* MnP-type GeNi, (0 0 1) slab, 5.7 Å film: PBEsol mean nearest-neighbour distance 2.317 Å, separation of the film's two opposite outermost atomic planes 4.453 Å, min. internuclear distance 2.301 Å
* orthorhombic TlGaAlP3 (thallium gallium aluminum phosphide) (space group Imm2), (0 1 0) slab, 4.0 Å film: PBE mean nearest-neighbour distance 2.360 Å, separation of the film's two opposite outermost atomic planes 3.163 Å, min. internuclear distance 2.305 Å
* rhombohedral PbCdTe2 (lead cadmium telluride) (space group R-3m), (11-20) slab, 4.4 Å film: PBEsol mean nearest-neighbour distance 2.834 Å, separation of the film's two opposite outermost atomic planes 2.465 Å, min. internuclear distance 2.788 Å
* orthorhombic CHf3N2 (space group Immm), (0 1 0) slab, 4.6 Å film: PBE mean nearest-neighbour distance 2.203 Å, separation of the film's two opposite outermost atomic planes 2.380 Å, min. internuclear distance 2.193 Å
* hexagonal C2InSbTi4 (space group P-6m2), (11-20) slab, 4.8 Å film: PBE mean nearest-neighbour distance 2.255 Å, separation of the film's two opposite outermost atomic planes 4.089 Å, min. internuclear distance 2.005 Å
* hexagonal ZrWC2 (zirconium tungsten carbide) (space group P-6m2), (11-20) slab, 6.1 Å film: PBEsol mean nearest-neighbour distance 2.080 Å, separation of the film's two opposite outermost atomic planes 4.825 Å, min. internuclear distance 1.976 Å
* rhombohedral Mg4Se3Te (space group R3m), (11-20) slab, 4.3 Å film: PBE mean nearest-neighbour distance 2.541 Å, separation of the film's two opposite outermost atomic planes 3.018 Å, min. internuclear distance 2.509 Å
* hcp Zn (space group P6_3/mmc), (10-10) slab, 9.1 Å film: PBE mean nearest-neighbour distance 2.626 Å, separation of the film's two opposite outermost atomic planes 7.213 Å, min. internuclear distance 2.626 Å
* Hf2Zr3N5 (space group Immm), (010) surface, 4.5 Å film: PBEsol mean nearest-neighbour distance 2.201 Å, separation of the film's two opposite outermost atomic planes 2.496 Å, min. internuclear distance 2.145 Å
* TaN (tantalum nitride), film with its surfaces parallel to the (11-20) planes, about 7 Å thick, with W for the outermost Ta: LDA mean nearest-neighbour distance 2.109 Å, height difference Δz between the highest and lowest atoms 5.535 Å, distance from a substituted site to the nearest host atom in the film 2.017 Å
* chalcopyrite AgInSe2 (space group I-42d), (1 1 0) slab, 12.9 Å film: r2SCAN mean nearest-neighbour distance 2.583 Å, separation of the film's two opposite outermost atomic planes 11.87 Å, min. internuclear distance 2.494 Å
* α-quartz GeO2 (space group P3221), (0001) surface, 9.5 Å film: PBEsol mean nearest-neighbour distance 1.743 Å, separation of the film's two opposite outermost atomic planes 7.101 Å, min. internuclear distance 1.735 Å
* hexagonal MoP, (11-20) slab, 9.6 Å film: PBEsol mean nearest-neighbour distance 2.407 Å, separation of the film's two opposite outermost atomic planes 8.298 Å, min. internuclear distance 2.359 Å
* RuNi2Al3 (space group Cmmm), (100) surface, 6.1 Å film: r2SCAN mean nearest-neighbour distance 2.473 Å, separation of the film's two opposite outermost atomic planes 4.190 Å, min. internuclear distance 2.418 Å
* rhombohedral CdPbSeTe (space group R3m), (11-20) slab, 8.5 Å film: PBEsol mean nearest-neighbour distance 2.728 Å, separation of the film's two opposite outermost atomic planes 7.418 Å, min. internuclear distance 2.645 Å
* L12 Pt3Zn, (1 1 1) slab, 4.5 Å film: PBE mean nearest-neighbour distance 2.727 Å, separation of the film's two opposite outermost atomic planes 2.330 Å, min. internuclear distance 2.715 Å